Simulation summary

Se vacancy with added 2 F near the interface of amorphous Al2O3 on monolayer WSe2, within 1L WSe₂, 1.6 Å away from interface no. 1 by HISS (remark: one site in one model; a metastable level in HSE06; the passivant doesn't stay bonded at the defect; includes a wider rearrangement of the stack; the same calculation in HSE06 missed its lab check) => E(-1/-2) − E_v, 1L-WSe₂ 1.72 eV
near-interface V_N–F complex for h-BN on single-layer WSe₂, 1.9 Å into the h-BN from interface 1 by r²SCAN+rVV10 (remark: one site in one model; a metastable level in HSE06; includes a wider rearrangement of the stack; the same calculation in HSE06 missed its lab check) => E(+2/+1) − E_v, 1L-WSe₂ 0.33 eV
W on Hf's site near the interface of amorphous HfO2 on monolayer WSe2, 3.4 Å into the amorphous HfO2 from interface 1, at a site bonded to 6 O by HSE06+D3(BJ) (remark: one site in one model; this method missed its lab check) => E(+2/+1) − E_v, 1L-WSe₂ 0.59 eV, E_C − ε(+2/+1) for monolayer WSe₂ 1.16 eV, E_t − E_v (+2/+1), a-HfO₂ 2.94 eV, (+2/+1) charge transition level below the CBM of amorphous HfO₂ 2.61 eV, E(+1/0) − E_v, 1L-WSe₂ 1.26 eV, E_C − ε(+1/0) for monolayer WSe₂ 0.49 eV